DFT results

The V<sub>Si</sub>–B<sub>Ge</sub> center in zinc-blende SiGe (F-43m) (ordered-alloy cell, N↑ − N↓ equivalent to 1 μB with defect charge 0 and 2 μB with defect charge -1) was studied in DD-r²SCAN + one-dimensional multiphonon theory with HSE06 coupling (remark: the spin is unsure; from an extrapolated curve; other routes probably dominate; such values missed their lab check badly, and real capture can be far faster), where its σ<sub>n</sub> (direct multiphonon, 300 K, q = 0) equals 1.5e-24 cm².

A Sb<sub>N</sub> center in gallium nitride (spin magnetic moments of 1 and 2 μB in charge states +3 and +2, respectively) was studied in HSE06 + one-dimensional multiphonon theory (remark: the spin is unsure; a lower electronic state was found; one vibration describes it poorly; the repulsion is overstated; such values missed their lab check badly, and real capture can be far faster), where its direct multiphonon-emission cross section for valence-band hole capture at 300 K, q = +2 equals 2.9e-23 cm², its direct multiphonon-emission cross section for valence-band hole capture at 450 K, q = +2 equals 3.8e-21 cm², its hole trapping coefficient at 300 K via direct multiphonon emission, trap charge state +2 prior to capture equals 2.9e-16 cm³/s and its thermal activation energy of σ<sub>p</sub> near 300 K, hole capture by the defect in charge state +2 equals 0.37 eV.